* gas-phase reaction SbH3 + NH3 → SbH2(NH2) + H2: CCSD(T)//PBE0-D3(BJ) (remark: not checked against measurements; the barrier from the reactants' complex may be much higher) one-step activation enthalpy at 298 K relative to the separated reactants 191.9 kJ mol⁻¹
* gas-phase dissociative ionization e⁻ + InH2(OiPr) → InH(OiPr) + H⁺ + 2 e⁻: PBE0-D3(BJ)//ωB97X-D3(BJ) (remark: not checked against measurements) thermochemical threshold at 0 K 16.42 eV
* IrAl [Pm-3m], P trapped at a vacancy of Al, P next to 8 Ir and 6 Al: r2SCAN (remark: the real crystal is probably full of vacancies, unlike this ideal one) lowest of the three local vibrational mode energies of P (host atoms fixed) 19 meV, intermediate ħω of the three localized P modes in a rigid host lattice 19 meV, highest of the three localised-mode energies of phosphorus (frozen host) 19 meV
* gaseous Fe(hfac)3, hfac: hexafluoroacetylacetonato: ωB97M-V//PBE0-D3(BJ) (remark: a ground state's spin is unsure) energy of the doublet relative to the sextet 36.7 kJ/mol, energy of the quartet relative to the sextet 66.6 kJ/mol
* monoclinic HfO2 [P21/c], C migration by the interstitial mechanism, path: the lowest for long-range travel within one plane, charge -2: PBEsol (remark: a rival form or path lies close; not checked against measurements) lowest principal component of the activation elastic dipole tensor, transition state minus the orientation average of the ground state (positive if the crystal expands) -4.9 eV, intermediate principal value of the saddle-point elastic dipole tensor relative to the orientation-averaged ground state (positive = expansive) 0.6 eV, ΔP_max, largest principal elastic dipole of the transition state after subtracting the orientation-averaged ground-state dipole (positive for dilatation of the crystal) 12.2 eV
* bare Si(100) p(2×2) surface with tilted dimers, N atom (in N2, which has no bond to the surface; bonded to N; one of 2 alike) of reacted N2O (split into N2 (with no bond to the surface) and O (on Si)), surface concentration Γ = 0.85 nm⁻²: r²SCAN ΔSCF on r²SCAN+rVV10 geometries (remark: not checked against measurements; other products may be lower; less sure, as electrons probably drifted into a level that the hole pulls down; a charge-transfer final state, so the main line may lie higher) chemical shift ΔEb of the nitrogen 1s binding energy relative to nitrogen bonded to nitrogen in N2O vapour -2.53 eV, final-state term of the N 1s CLS (ref. N bound to N in gas-phase N2O) -3.23 eV
* rutile-type TiO2, (101) film at +1% biaxial strain, space group P1, the ideal rutile cell's axes, single domain at 0 K and fixed strain: PBEsol (remark: the same calculation in r2SCAN+rVV10 missed its lab check; its symmetry isn't settled; undoped rutile TiO2 comes out much too soft) mean zero-frequency dielectric permittivity ε(0) 362, static k value in the film thickness direction 444, static dielectric constant along a 206, static permittivity εb 207, c-axis static κ 670
* C at the Σ11(332)[1-10] STGB in bcc Mo, areal solute density 1.07 atoms/nm²: RPBE (remark: the same calculation in r2SCAN missed its lab check) ΔE_seg of the lowest-energy segregation site vs. the most stable bulk Mo site (negative = favourable) -1.98 eV
* a-InZnO (In:Zn = 1:2), O atom (bonded to 1 In and 3 Zn; 2.75 Å from the defect) at an O vacancy holding two H (charge 0; as two H on metals; the missing O was bonded to 2 In and 2 Zn; nearest metals Zn at 1.9 Å, In at 2.1 Å, In at 2.2 Å, Zn at 3.0 Å and Zn at 3.3 Å): HSE06 on r²SCAN geometries (remark: such values missed their lab check; a learned potential made the glass) ¹⁷O QCC (C_Q) -2.58 MHz
* gaseous AuF3, name: gold trifluoride: binary-encounter-Bethe (BEB) theory on Hartree-Fock orbitals with an ωB97M-V threshold (remark: not checked against measurements; Hartree-Fock's electronic state may differ from DFT's) total electron ionization cross section at 15 eV 0.152 Å², total electron ionization cross section at 20 eV 0.934 Å², total electron ionization cross section at 30 eV 3.28 Å², total electron ionization cross section at 50 eV 5.84 Å², total electron ionization cross section at 70 eV 6.93 Å², total electron ionization cross section at 100 eV 7.45 Å²
* NiAl [Pm-3m], dissolved Rh, rich limits set by the pure elements or spontaneous vacancies, ignoring other compounds: RPBE on r²SCAN geometries (remark: the same calculation in r2SCAN missed its lab check) Ni-rich equilibrium activation enthalpy of diffusion via V_Ni, with its most stable site as the zero of energy 3.82 eV, Al-rich equilibrium activation enthalpy of diffusion via V_Ni, with its most stable site as the zero of energy 2.78 eV
* dissociation of adsorbed AlHCl2 into adsorbed AlCl2 and H on Cu(111): harmonic transition-state theory on rev-vdW-DF2 (remark: this method missed its lab check on barriers) log10(k_rev/s⁻¹) at 300 °C, per site at unit coverages 11.5, base-10 logarithm of the reactive sticking coefficient at 300 °C 0.0
* zinc monoselenide (ZnSe) [F-43m, cubic], Na_Zn at the (111) intrinsic stacking fault, net charge -1 e: PBEsol on r²SCAN geometries (remark: not checked against measurements) dopant segregation energy at the site closest to the fault plane, taken from the side of the polar fault with the lower dopant energy, negative values meaning segregation is favored -0.043 eV
* OH-terminated amorphous SiO2 (4.1 OH nm⁻²), tetrakis(dimethylamido)hafnium adsorbed on a full inhibitor layer of pivalic acid (bound by tBuCOOH + OH* → C5H9O2* + H2O; 2.8 per nm²), slab cell with a surface area of 1.45 nm²: transition-state theory on rev-vdW-DF2//r²SCAN+rVV10 (remark: not checked against measurements; one patch of a glass that a learned potential made; the slab has a lower form; with estimated vibrations) 150 °C rate constant for desorption as the intact molecule, as log10(k/s⁻¹) 11.9
* GaP [P63mc], slip by 1/3[-1-123] on (11-22), between atomic planes 1.23 Å apart: r2SCAN magnitude of the slip vector 7.412 Å
* titanium monosilicide (TiSi) [Pnma, orthorhombic], unsupported 0.54-nm-thick nanosheet with (010) faces, made, number of atomic layers: 3, T: 300 K, transport axis: [100]: RPBE on rescaled r²SCAN geometries (remark: not checked against measurements) ballistic conductance per unit width 1.48 G₀/nm, ballistic Landauer conductance per cross-sectional area G/A 0.209 ×10¹⁵ S/m², ballistic conductance per unit area normalised by its bulk value 0.858, σ/σ_bulk in the constant relaxation time approximation with τ = τ_bulk 0.573
* reaction SiCH2CHCH2* → CH2CHCH2* + Si* on Si-terminated IrSi(011) (axes b < a < c): RPBE//rev-vdW-DF2 (remark: not checked against measurements) ΔrE for separately adsorbed species 0.20 eV
* homogeneous gas-phase protolytic reaction between TaI5 and HCl producing TaClI4 and HI: transition-state theory with Eckart tunneling on r²SCAN-D4//ωB97X-D3(BJ) (remark: the same calculation in ωB97M-V missed its lab check on rates) log10 of the high-pressure-limit rate constant (cm³ molecule⁻¹ s⁻¹) at 100 °C -14.4, log10 of the high-pressure-limit rate constant (cm³ molecule⁻¹ s⁻¹) at 200 °C -14.2, log10 of the high-pressure-limit rate constant (cm³ molecule⁻¹ s⁻¹) at 300 °C -13.9, log10 of the high-pressure-limit rate constant (cm³ molecule⁻¹ s⁻¹) at 400 °C -13.8
* γ-indium(II) selenide [R3m, rhombohedral], Al_{i}: HSE06 (remark: a lower state may be missing; a further charge may be stable; this method missed its lab check) lowest stable charge state 0.00 e
* zinc-blende aluminium arsenide [F-43m, cubic], Pd_{i}: r²SCAN with HSE06 band edges (remark: a lower state may be missing) zero-phonon line (ZPL) for electron capture at q = +1 1.74 eV, Franck–Condon shift for electron capture at charge +1 0.31 eV, luminescence band width at 300 K for capture of an electron by the defect with charge +1 0.31 eV
* the gas-phase silylation Si(CH3)3(N(CH3)2) + Si2H6 → CH3N(CH3)Si(CH3)2SiH3 + SiH3CH3: ωB97M-V//ωB97X-D3(BJ) (remark: not checked against measurements) H(TS) − H(separated reactants) at 298 K on the singlet (S = 0) surface 328.9 kJ mol⁻¹
* near-interface Al_In after H addition in a stack of amorphous Al2O3 on (001)-oriented bixbyite In2O3, at a depth of 1.1 Å from interface 1 in bixbyite In2O3: r2SCAN (remark: one site in one model; not checked against measurements) passivation reaction energy with respect to H2 molecules, with the Fermi level at midgap of bixbyite In2O3 (negative = exothermic) -2.10 eV
* hydrogenated amorphous silicon carbide (SiC:H) with 42% H (modelled as Si40C44H60), reaction Si-Si + H2O → Si-OH + H-Si of one molecule with one Si-Si bond, at one 2.4 Å bond picked for a low transition state, with the attacked Si bonded to 3 C and 1 Si, and the leaving Si to 3 C and 1 Si at angles of 96°, 101° and 118° to the bond: r²SCAN+rVV10 (remark: the glass is a bond-switching model) change in zero-point energy on forming the prereaction complex from the gas-phase molecule and the empty glass 0.04 eV, ZPE correction to the reaction energy (from the gas-phase molecule and pristine glass) 0.08 eV
* ruthenium monoaluminide (RuAl) [Pm-3m, cubic], Nb_{Ru}: r2SCAN ΔV_rel, 216-site supercell 7.4 Å3, shortest defect–Al distance 2.77 Å, Q_Bader(Nb), defect atom 0.81 e
* CuAu-I ordered InGaAs2 [P-4m2], Pt on Ga's site, net spin 1 μB at charge 0 and 0 μB at charge -1: HISS mass-weighted displacement ΔQ between charge states 0 and -1 4.08 amu^½ Å, largest single-atom relaxation between charge states 0 and -1 0.19 Å
* reaction Ni(Cp)* → Ni* + (Cp)* on Ni/Si-terminated NiSi(111): harmonic transition-state theory on rev-vdW-DF2 (remark: this method missed its lab check on barriers) 200 °C forward rate constant, log10(k/s⁻¹) 1.6, 300 °C forward rate constant, log10(k/s⁻¹) 3.6, 400 °C forward rate constant, log10(k/s⁻¹) 4.9, log10(k_rev/s⁻¹) at 300 °C, per site at unit coverages 2.3
* amorphous SiO2 on amorphous InGaZnO4 (model 2), Zn atom (bonded to 4 O at 1.86 to 2.05 Å; 6.5 Å into the amorphous InGaZnO4 from the interface) in a stack: r²SCAN ΔSCF on HSE06 geometries (remark: atoms' shifts narrowly missed their lab check; one small model of the interface) Zn 2p chemical shift from the average binding energy in the bulk-like region of the amorphous InGaZnO4 0.03 eV
* monoclinic ZrO2(-111) with a bridging hydroxyl coverage of 4.5 OH/nm², reaction O-H* + O-Zr(C5H5)(NMe2)2* → (O)2Zr(C5H5)(NMe2)* + HNMe2 (later ligand exchange; following O-H* + ZrCp(NMe2)3 → O-Zr(C5H5)(NMe2)2* + HNMe2; the grafted Zr is bonded to two O of the surface), lateral cell area of 1.33 nm²: transition-state theory on RPBE//r²SCAN+rVV10 (remark: r2SCAN+rVV10 missed its lab check on barriers; a higher saddle may lie on the way; may be largely strain) log10 of k in 1/s for the activated step at a temperature of 100 °C 10.5, log10 of k in 1/s for the activated step at a temperature of 200 °C 11.1, log10 of k in 1/s for the activated step at a temperature of 300 °C 11.4, log10 of k in 1/s for the activated step at a temperature of 400 °C 11.7
* wurtzite Al0.67Sc0.33N with B on 16.7% of the cation sites, (0001) film at -3% biaxial strain, one quasi-random Al24Sc16B8N48 cell, single domain: r²SCAN+rVV10 frozen-ion piezoelectric stress coefficient e33 -0.60 C/m2, piezoelectric tensor component e33, internal-displacement contribution 1.96 C/m2, frozen-ion elastic constant C33 419 GPa
* Mo3Al [Pm-3n, cubic], W_{Mo}: RPBE + defect scattering theory (remark: not checked against measurements; spin-orbit coupling would change it) residual resistivity increase per at.% of defects, dilute limit 0.247 μΩ cm per at.%
* amorphous Al2O3 with 7.2 OH per nm², reaction C8H17S* + H* → OctSH at a full inhibitor layer of 1-octanethiol (bound by OctSH + OH* → C8H17S* + H2O; 4.5 per nm²), 1.11 nm² cell: rev-vdW-DF2//r²SCAN+rVV10 (remark: r2SCAN+rVV10 missed its lab check on layers' densities and losses; one patch of a glass that a learned potential made; the slab has a lower form) energy change of reaction, with the products still adsorbed 0.68 eV, reaction energy to the separated products 1.83 eV, desorption energy E_des of the gas-phase product 1.15 eV
* interstitial O in amorphous In-Ga oxide (In:Ga = 2:1), at a site where it rests at charge 0 as a peroxide ion, with O bonded to Ga at 2.14 Å, In at 2.24 Å, In at 2.44 Å, and O bonded to Ga at 2.05 Å, In at 2.23 Å, In at 2.40 Å, In at 2.63 Å, Fermi level at the conduction band minimum, against ½O2: HISS (remark: a learned potential made the glass; not checked against measurements, and a related check on crystals missed; one site in one model) defect formation energy, q = 0 1.24 eV, defect formation energy, q = -2 -2.20 eV